Calculated properties

With r2SCAN+rVV10 with HSE06 band edges, we obtain for interstitial In in In7GaP8 (F-43m) (remark: further charges may be stable) a number of unpaired electrons (q = +3) of 0.00, a number of unpaired electrons (q = +2) of 1 and a number of unpaired electrons (q = +1) of 0.00.
With r2SCAN with HSE06 band edges, we obtain for Oᵢ in Li₅ReO₆ (C2/m, monoclinic) a number of unpaired electrons (q = +4) of 2.
Calculations on V_Ti in TiGeO₄ (Cmmm, orthorhombic) with r2SCAN with HSE06 band edges yield a number of unpaired electrons (q = +2) of 2.
Calculations on Tiᵢ in dolomite-type barium titanium borate with r2SCAN with HSE06 band edges (remark: further charges may be stable; The perfect crystal gains by a distortion that a defect or a carrier set off in another calculation, so it is probably unstable at 0 K, and these numbers are for the undistorted form) yield a number of unpaired electrons (q = +2) of 2.
Calculations on O vacancy in LaVO4 (P21/c) (site 4e at 0.39 0.22 0.12) with r2SCAN with HSE06 band edges (remark: further charges may be stable) yield a number of unpaired electrons (q = 0) of 2.
With r2SCAN with HSE06 band edges, we obtain for V_Bi in Sr₂BiScO₆ (P2₁/c, monoclinic) a number of unpaired electrons (q = +3) of 2, a number of unpaired electrons (q = +2) of 1, a number of unpaired electrons (q = +1) of 0.00 and a number of unpaired electrons (q = -1) of 0.00.
With r2SCAN with HSE06 band edges, we obtain for Cl_O in calcium gallate (Pna2₁, orthorhombic) (4a site at (0.09, 0.13, 0.52)) a number of unpaired electrons (q = +1) of 0.00, a number of unpaired electrons (q = 0) of 1 and a number of unpaired electrons (q = -1) of 0.00.
With r2SCAN with HSE06 band edges, we obtain for V_In in Sr₂InTaO₆ (I4/m, tetragonal) (remark: The perfect crystal gains by a distortion that a defect or a carrier set off in another calculation, so it is probably unstable at 0 K, and these numbers are for the undistorted form) a number of unpaired electrons (q = +3) of 0.00, a number of unpaired electrons (q = +2) of 1, a number of unpaired electrons (q = +1) of 0.00 and a number of unpaired electrons (q = -3) of 0.00.